First-principles data

| crystal | case | theory | remark | energy change on adsorption of the intact molecule (negative if bound) [eV] |
|---|---|---|---|---|
| a-SiO2 slab with 4.1 surface OH per nm² | MoOF4 adsorbed on a full inhibitor layer of (dimethylamino)trimethylsilane (bound by SiMe3(NMe2) + H* → SiC3H9* + C2H7N; 2.8 per nm²), less one molecule per cell,, 1.45 nm² of surface per supercell | rev-vdW-DF2//r²SCAN+rVV10 | not checked against measurements; one patch of a glass that a learned potential made; the slab has a lower form | -0.63 |
| clean Mo(110) surface | MoO2Cl2 adsorbed on a full inhibitor layer of 1,3-dimethylimidazol-2-ylidene (bound by IMe → C5H7N2* + ½ H2; 2.6 per nm²), 1.54 nm² of surface per supercell | r²SCAN+rVV10 | not checked against measurements; the inhibitors move aside, over an unknown barrier | -1.79 |
| a-Si3N4 with an areal density of 4.3 per nm² for NH2 and 4.3 per nm² for NH | RuO4 adsorbed, 1.16 nm² of surface per supercell | HSE06-D3(BJ)//r²SCAN+rVV10 | not checked against measurements; an electron probably moves on adsorption; its electronic state is in doubt; one patch of a glass that a learned potential made; the slab has a lower form | -0.78 |
| clean TiN(100) surface | MoO2Br2 adsorbed on a full inhibitor layer of acetic acid (bound by AcOH → C2H3O2* + ½ H2; 5.6 per nm²), 1.78 nm² of surface per supercell | r²SCAN+rVV10 | not checked against measurements; the adsorbed precursor is ionized, so this holds only at about one per cell | -0.87 |
| a-HfO2 slab with 6.7 surface OH per nm² | MoF6 adsorbed, 1.19 nm² of surface per supercell | HSE06-D3(BJ)//r²SCAN+rVV10 | not checked against measurements; includes a rearrangement of the surface; one patch of a glass that a learned potential made | -2.51 |
| bare Ru(0001) | (cyclopentadienyl)tris(dimethylamido)hafnium adsorbed on a full inhibitor layer of iodoethane (bound by EtI → C2H4* + I* + ½ H2; 2.5 per nm²), less one molecule per cell,, 1.57 nm² cell | optB88-vdW//r²SCAN+rVV10 | not checked against measurements | -1.79 |
| clean Cu(111) surface | tricarbonyl(cycloheptatriene)molybdenum adsorbed, 0.88 nm² of surface per supercell | optB88-vdW//r²SCAN+rVV10 | not checked against measurements; the adsorbed molecule has a nearly broken bond | -0.86 |
| bare W(110) | MoCl5 adsorbed on a full inhibitor layer of p-toluidine (bound by toluidine → C7H8N* + ½ H2; 2.0 per nm²), 1.48 nm² cell | rev-vdW-DF2//r²SCAN+rVV10 | not checked against measurements; the adsorbed precursor is ionized, so this holds only at about one per cell | -2.52 |